DFT results

Formula; Symmetry; Method; Result
HfAgAu2; Pmmn; r2SCAN meta-GGA; DOS(EF) (with SOC) 0.40 per eV per atom
Nb4Sr3O12; Im-3; r2SCAN meta-GGA; Fermi-level density of states 0.20 per eV per atom